Calculated properties

Calculations on Al₈CuMoTa (Cm, No. 8) with r2SCAN+SOC (remark: doubtful: the average over energy may be far from the value at the Fermi level itself, and can even change the other way) yield a density of states within about 0.4 eV of the Fermi energy of 0.226 states/eV per atom.

Calculations on Al₉Ni₂Sr (P6/mmm, No. 191) with WC yield a density of states within about 0.4 eV of the Fermi energy of 0.321 states/eV per atom.

With r²SCAN, we obtain for a neutral Y vacancy in Y4ZrN5 (I4/m) (30-atom cell) a density of states within about 0.4 eV of the Fermi energy of 0.015 states/eV per atom.

Calculations on the point defect S_C (site 4 of 4) in C₈NbTa₃Ti₄ (P-1, No. 2) (on 1 of 16 sublattice sites) with r2SCAN+rVV10 yield a density of states within about 0.4 eV of the Fermi energy of 0.313 states/eV per atom.

Calculations on LaSc3Zn4 (P4/mmm) with HSE06 yield a density of states within about 0.4 eV of the Fermi energy of 0.646 states/eV per atom.

Calculations on a neutral Ta vacancy (site 2 of 2) in PtSnTa2Se8 (P3m1) (36-atom cell) with HSEsol yield a density of states within about 0.4 eV of the Fermi energy of 0.232 states/eV per atom.

With optB88-vdW, we obtain for the point defect Cu_Au (site 1 of 4) in Au₄In₃Sn₃ (P3m1, No. 156) (on 1 of 12 sublattice sites) a density of states within about 0.4 eV of the Fermi energy of 0.367 states/eV per atom.

With r²SCAN, we obtain for Al₃Fe₅ (Cmmm, No. 65) (remark: doubtful: it relaxed to a cell whose proportions differ from the given one's by over 8%) a density of states within about 0.4 eV of the Fermi energy of 0.648 states/eV per atom, a spin polarisation in the vicinity of the Fermi level of -43.12 %, a highest spin magnetic moment among all atomic sites of 2.811 Bohr magnetons and a local orbital moment on the most magnetic species of 0.061 Bohr magnetons.

Calculations on the point defect S_P in Fe₂P₄Sr (I4/mmm, No. 139) (on 1 of 16 sublattice sites) with HSE12s (remark: doubtful: the cell isn't fully relaxed) yield a density of states within about 0.4 eV of the Fermi energy of 0.301 states/eV per atom.

With PBEsol, we obtain for B2 AlRu a density of states within about 0.4 eV of the Fermi energy of 0.760 states/eV per atom.

With r2SCAN+rVV10, we obtain for the point defect Y_La (15-fold site) in La₂SnZn₅ (P2₁/m, No. 11) (on 1 of 8 sublattice sites) a density of states within about 0.4 eV of the Fermi energy of 0.419 states/eV per atom.

With AM05, we obtain for the point defect Pb_In in In₃La₃RhSi₂ (P31m, No. 157) (on 1 of 9 sublattice sites) a density of states within about 0.4 eV of the Fermi energy of 0.488 states/eV per atom.

With LDA, we obtain for AuInSnZr (Pmmm, No. 47) a density of states within about 0.4 eV of the Fermi energy of 0.429 states/eV per atom.

With r²SCAN, we obtain for W4Mn5Cr3Ge2Si2 (Fmm2) a density of states within about 0.4 eV of the Fermi energy of 0.813 states/eV per atom.

With r²SCAN, we obtain for CrPt₂Rh₃ (Cm, No. 8) a density of states within about 0.4 eV of the Fermi energy of 1.262 states/eV per atom.

With PBEsol, we obtain for CaP₂Pt₇Sb₂ (I4/mmm, No. 139) (remark: doubtful: the average over energy may be far from the value at the Fermi level itself, and can even change the other way) a density of states within about 0.4 eV of the Fermi energy of 0.353 states/eV per atom.

With HSE12, we obtain for the point defect Va_W (q = 0) in BCrW (Pnma, No. 62) (24 atoms per supercell) a density of states within about 0.4 eV of the Fermi energy of 0.326 states/eV per atom.

Calculations on Ru3PtNi3Ge4 (P3m1) with PBEsol yield a density of states within about 0.4 eV of the Fermi energy of 0.723 states/eV per atom.

With PBEsol, we obtain for InIr₂Ti₂ (P4/mbm, No. 127) a density of states within about 0.4 eV of the Fermi energy of 0.657 states/eV per atom.

With HISS, we obtain for Si substituting for C (next to 3 Nb and 2 Ta) in TaNbC2 (P-6m2) (1 in 16) (remark: doubtful) a density of states within about 0.4 eV of the Fermi energy of 0.290 states/eV per atom.

With HSE06, we obtain for a neutral Si-on-Mg antisite in MgRuCoSi (F-43m) (32-atom cell) a density of states within about 0.4 eV of the Fermi energy of 0.197 states/eV per atom.

Calculations on the point defect Ge_Si in Pd₅Si₂Y₂ (P4/mmm, No. 123) (on 1 of 8 sublattice sites) with PBEsol yield a density of states within about 0.4 eV of the Fermi energy of 0.349 states/eV per atom.

Calculations on a neutral N vacancy (next to 3 Mo and 3 V) in VMo3N4 (P-6m2) (32-atom cell) with LDA yield a density of states within about 0.4 eV of the Fermi energy of 0.437 states/eV per atom.

Calculations on the point defect Va_Mg (q = 0) (9-fold site) in La₃Mg₄Sc (P4/mmm, No. 123) (32 atoms per supercell) with PBEsol yield a density of states within about 0.4 eV of the Fermi energy of 1.112 states/eV per atom.

Calculations on the point defect Cu_In in alpha′-Ag₃In (Pm-3m, No. 221) (on 1 of 8 sublattice sites) with HISS yield a density of states within about 0.4 eV of the Fermi energy of 0.241 states/eV per atom.

Calculations on C₃NSe₄Y₈ (R-3m, No. 166) with r2SCAN+D3(BJ)-ATM yield a density of states within about 0.4 eV of the Fermi energy of 0.167 states/eV per atom.

Calculations on the point defect Pd_Ni in LaNiP (P6₃/mmc, No. 194) (on 1 of 12 sublattice sites) with r²SCAN yield a density of states within about 0.4 eV of the Fermi energy of 0.498 states/eV per atom.

Calculations on the point defect S_N (next to 5 Hf and 1 Zr) in C₃Hf₅N₃Zr (Amm2, No. 38) (dopant: S, 16.7%) with PBEsol yield a density of states within about 0.4 eV of the Fermi energy of 0.229 states/eV per atom.

With MS1, we obtain for TaMo5Ir6 (Pmm2) a density of states within about 0.4 eV of the Fermi energy of 0.596 states/eV per atom.

With r2SCAN+rVV10, we obtain for the point defect Nb_Ti (q = 0) in Co₁₂NbTaTi₂ (P4/mmm, No. 123) (32 atoms per supercell) a density of states within about 0.4 eV of the Fermi energy of 0.911 states/eV per atom.

With rMS-RPBEl, we obtain for CrV2WN4 (P-6m2) a density of states within about 0.4 eV of the Fermi energy of 0.520 states/eV per atom.

Calculations on MnO (P4₂/mmc, No. 131) with LDA+U yield a density of states within about 0.4 eV of the Fermi energy of 0.460 states/eV per atom, a spin polarisation in the vicinity of the Fermi level of 22.18 % and a highest spin magnetic moment among all atomic sites of 4.069 Bohr magnetons. Experiment gives MnO (Fm-3m) an ordered moment of 5 μB (for Mn, neutron diffraction).